DFT results

We ran HSE06 on r²SCAN+rVV10 geometries on monoclinic (P21/c) Hf0.5Zr0.5O2 with Ca on 3.12% of the cation sites and compensating vacancies on 1.56% of the O sites (clamped to the polar phase's (111) plane at +2% biaxial strain, in its own lowest orientation, one quasi-random Zr16Hf15CaO63 cell) (remark: not checked against measurements) and found that its ΔE vs. polar Pca21 film is -4.6 meV per formula unit.
We ran HSE06-D3(BJ)//r²SCAN+rVV10 on the reaction NH2* + PhCOOH → C7H5O2* + NH3 (PhCOOH = benzoic acid) on a-Si3N4 with 4.3 NH2/nm² and 4.3 NH/nm² (supercell area of 1.16 nm²) (remark: not checked against measurements; its edge-sharing tetrahedra may be unusually reactive; one patch of a glass that a learned potential made; the slab has a lower form) and found that its energy of the adsorbed products relative to the separated reactants is -1.02 eV, its reaction energy between isolated reactants and isolated products is -0.70 eV and its gaseous product desorption energy is 0.33 eV.
We ran rev-vdW-DF2 on the band of the Ge-Si stretch of SiH3 bonded to Ge (one mode per cell) at the reacting site after the step SiH3CH3(g) → SiH3* + CH3* (at the two atoms of one dimer (bare Ge and bare Ge)) on otherwise H-covered Si(001)-2×1 (2.4 nm² cell) (remark: not checked against measurements; the product may have lower forms) and found that its IR intensity per cell with the field normal to the surface is 0.0 km/mol.
We ran r²SCAN+rVV10//rev-vdW-DF2 on the surface reaction RuH(PF3)2_ads → RuH(PF3)_ads + PF3_ads over Ru(0001) (remark: this method puts whole depositions too far uphill; a bond is so stretched that an adsorbate may be little more than its pieces; a ligand is bound by another atom than usual) and found that its reaction energy for separately adsorbed reactants and products is -0.58 eV.
We ran r²SCAN+rVV10 on one HCl molecule in low-density a-SiO2 (guest at the saddle point in one glass model's migration bottleneck, inside a ring with 10 Si and 10 O members, centred 2.72 Å from the nearest atom before gas insertion, tightest contact H to O 2.35 Å) (remark: the glass is a bond-switching model) and found that its total Bader charge of the molecule is 0.00 e, its internuclear distance of the molecule's bond is 1.280 Å, its maximum displacement magnitude among the glass matrix atoms is 0.38 Å and its strain energy of the glass network is 0.07 eV.
When the gas-phase DEA reaction WFCl2 + e⁻ → WCl2⁻ + F is calculated with B2GP-PLYP-D3(BJ)//ωB97X-D3(BJ) (remark: not checked against measurements; a ground state's spin is unsure), the thermochemical threshold at 0 K is 3.72 eV.
We ran transition-state theory on HSE06-D3(BJ)//r²SCAN+rVV10 on the reaction O-H* + PH2(tBu) → O-PH(tBu)* + H2 (PH2(tBu) = (tert-butyl)phosphine) on a-HfO2 with a surface OH coverage of 6.7 per nm² (1.19 nm² supercell, gas pressure 10 Pa) (remark: r2SCAN+rVV10 missed its lab check on sticking probabilities; one patch of a glass that a learned potential made; other bonds change too; with estimated vibrations) and found that its Arrhenius activation energy Ea with the adsorbed state as initial state, T = 250 °C is 2.16 eV, its decadic logarithm of the rate coefficient in s⁻¹ for reaction out of the adsorbed state at 250 °C is -9.2, its common logarithm of the rate coefficient for the reverse process (per second) at 250 °C is 8.8 and its log10 of the reactive sticking coefficient at 250 °C is -15.5.
When O_i in amorphous InGaZnO4 generated with a cooling rate of 270 K/ps (at a site where it rests at charge 0 as a peroxide ion, with O bonded to Ga at 2.05 Å, and O bonded to Zn at 1.98 Å, In at 2.28 Å, In at 2.29 Å, Fermi level at the conduction band minimum, against ½O2) is calculated with HSE06 (relaxed in HSE06) (remark: a learned potential made the glass; not checked against measurements, and a related check on crystals missed; one site in one model), the formation energy of the defect in the 0 charge state is 1.33 eV.